DFT results

Cu2GeSeS2 (Cc, No. 9)
functional: DD-RSH-CAM with spin-orbit coupling
computed band gap: 1.37 eV